| formula | space group | functional | maximum phonon frequency at Γ (simulation cell) [1/cm] |
|---|---|---|---|
| Co$_{2}$AuNaO$_{4}$ | #12 | DFT-PBEsol | 654.5 |